First-principles data

| Crystal | System | Functional | Remark | Energy change from the bare film (per pair of charges put on the faces, taking up H2O, negative if favorable) [eV] |
|---|---|---|---|---|
| free-standing (011) slab of polar orthorhombic (Pca21) Hf0.5Zr0.5O2 with 8 cation layers | polar c axis, layer-by-layer Hf/Zr ordering, OH⁻ and H⁺ adsorbed on the positive and negative faces respectively, each at 1 per 37 Å² | PBEsol on r2SCAN+rVV10 geometries | not checked against measurements; the bare film is only metastable | -2.638 |